Calculated properties

As2 La4 Sn1 Te1 in P2/m by r2SCAN+rVV10 => electronic density of states N(E_F) with SO coupling 0.23 per eV per atom
Bi1 Hf1 P1 Ti1 in P-3m1 by r2SCAN => electronic density of states N(E_F) with SO coupling 0.28 per eV per atom
C2 Ga1 Hf4 Se1 in P-6m2 by r2SCAN => electronic density of states N(E_F) with SO coupling 0.18 per eV per atom
In4 Pd1 Yb1 in Cmcm by r2SCAN => electronic density of states N(E_F) with SO coupling 0.81 per eV per atom
Sc5Co2AuIn2 in P4/mbm by r2SCAN => electronic density of states N(E_F) with SO coupling 0.54 per eV per atom
Ag1 Sn3 Ti5 in P6₃/mcm by r2SCAN => electronic density of states N(E_F) with SO coupling 0.61 per eV per atom
Pt3Ag2 in Cm by r2SCAN => electronic density of states N(E_F) with SO coupling 0.79 per eV per atom
K2 S2 Tl1 in Cmc2₁ by r2SCAN+rVV10 => electronic density of states N(E_F) with SO coupling 0.13 per eV per atom
Ag1 Br6 Mn1 Pb1 in P312 by r2SCAN+U+rVV10 => electronic density of states N(E_F) with SO coupling 0.59 per eV per atom
Co1 N1 Pt1 in R-3m by r2SCAN => electronic density of states N(E_F) with SO coupling 0.27 per eV per atom, cohesive energy E_c including the spin-orbit interaction 4.85 eV per atom
W3Ga in Pm-3n by r2SCAN => electronic density of states N(E_F) with SO coupling 0.38 per eV per atom
NiRhSn2 in P-3m1 by r2SCAN => electronic density of states N(E_F) with SO coupling 0.44 per eV per atom